DFT results

NbWB in Cmcm, (001)-oriented surface, slab thickness = 6.3 Å
functional: r2SCAN
E_surf: 3.72 J m⁻²